Within r2SCAN, the (0001) surface plane of trigonal Zr8C7Sb2 (#164) is found to have a γ_surf of 0.06 J m-2. Within r2SCAN+rVV10, the (0001) surface plane of trigonal BiCuSe2 (#164) is found to have a γ_surf of 0.15 J m-2. Within r2SCAN+rVV10, the (01-15) surface of SrLa2O4 (R-3m) is found to have a γ_surf of 0.85 J m-2. Within r2SCAN+rVV10, the (210) surface plane of orthorhombic CdBe3Se4 (#31) is found to have a γ_surf of 0.53 J m-2. Within r2SCAN, the (210) surface plane of orthorhombic Y2Au (#62) is found to have a γ_surf of 1.16 J m-2. Within r2SCAN, the (111) surface of Os2FeSb (Fm-3m) is found to have a γ_surf of 1.40 J m-2. Within r2SCAN+rVV10, the (001) surface plane of tetragonal RbIr4Al3Sb (#129) is found to have a γ_surf of 0.13 J m-2. Within r2SCAN+U+rVV10, the (001) surface plane of triclinic Cu3O2(O2) (#2) is found to have a γ_surf of 1.09 J m-2. Within r2SCAN+rVV10, the (03-1) surface plane of triclinic Hf2Zr4SiBr12 (#2) (remark: perhaps lowered by a distortion) is found to have a γ_surf of 0.26 J m-2. Within r2SCAN, the (211) surface plane of pyrochlore Nd2Zr2O7 is found to have a γ_surf of 1.80 J m-2. The (110) surface plane of cubic Mg13Cd4Al12 (#217) was studied in PBEsol, where its γ_surf equals 0.75 J m-2. Within r2SCAN, the (0001) surface plane of rhombohedral Rh4Pd2Pt (#166) is found to have a γ_surf of 1.50 J m-2. The (11-20) surface of Li3Ta8Ir8Al3Sn3Ge2 (R3m) was studied in r2SCAN, where its γ_surf equals 2.32 J m-2. The (131) surface of Cu2ThTi2O7 (C2/m) was studied in r2SCAN, where its γ_surf equals 0.90 J m-2. Within r2SCAN, the (001) surface plane of monoclinic HfZrN2IBr (#6) is found to have a γ_surf of 0.02 J m-2. The (100) surface plane of orthorhombic BaNb2O6 (#20) was studied in r2SCAN, where its γ_surf equals 0.95 J m-2. The (10-1) surface of VReSi4 (C2/m) was studied in r2SCAN, where its γ_surf equals 2.11 J m-2. Within r2SCAN, the (0001) surface plane of hexagonal NaLiO (#194) is found to have a γ_surf of 0.53 J m-2. Within r2SCAN, the (001) surface plane of triclinic Na3Li(C2O4)2 (#1) is found to have a γ_surf of 0.34 J m-2. Within r2SCAN, the (011) surface plane of orthorhombic YCuSe2 (#62) is found to have a γ_surf of 0.47 J m-2. Within r2SCAN, the (21-31) surface plane of hexagonal LaCo2Al9 (#191) (without spin polarization) is found to have a γ_surf of 1.44 J m-2. The (010) surface plane of CrB-type ZrAl (#63) was studied in r2SCAN, where its γ_surf equals 1.91 J m-2. The (001) surface of CoNb11As4Te12 (Pm) was studied in r2SCAN, where its γ_surf equals 0.47 J m-2. The (10-1) surface plane of CsGaSe2-mC64 was studied in r2SCAN, where its γ_surf equals 0.31 J m-2.